{"formula": "Y2NiIrIn4", "sg": "Amm2", "case": "193Ir Mössbauer spectrum", "xc": "r²SCAN", "isomer shift against Ir metal (Ir) [mm/s]": 0.01}
{"formula": "C17H19IrOS", "sg": "P-1, No. 2", "case": "193Ir Mössbauer spectroscopy", "xc": "r2SCAN+rVV10", "isomer shift against Ir metal (Ir) [mm/s]": -0.62}
{"formula": "CaIrO6Te", "sg": "P-31c, No. 163", "case": "193Ir Mössbauer spectroscopy", "xc": "r²SCAN", "isomer shift against Ir metal (Ir) [mm/s]": -0.93}
{"formula": "intermetallic La2IrPt", "sg": "P21/m, No. 11", "case": "193Ir Mössbauer spectroscopy", "xc": "r²SCAN", "isomer shift against Ir metal (Ir) [mm/s]": 2.43}
{"formula": "intermetallic NpIr2", "sg": "Fd-3m, No. 227", "case": "193Ir Mössbauer spectroscopy", "xc": "r²SCAN", "isomer shift against Ir metal (Ir) [mm/s]": 1.16}
{"formula": "dysprosium iridium germanide DyIrGe", "sg": "Pnma, No. 62", "case": "193Ir Mössbauer spectroscopy", "xc": "r²SCAN", "isomer shift against Ir metal (Ir) [mm/s]": 0.01}
{"formula": "intermetallic Mo2RhIr", "sg": "Pmm2, No. 25", "case": "193Ir Mössbauer spectroscopy", "xc": "r²SCAN", "isomer shift against Ir metal (Ir) [mm/s]": 1.26}
{"formula": "intermetallic Sc2RhIrAl4", "sg": "Amm2, No. 38", "case": "193Ir Mössbauer spectroscopy", "xc": "r²SCAN", "isomer shift against Ir metal (Ir) [mm/s]": 1.32}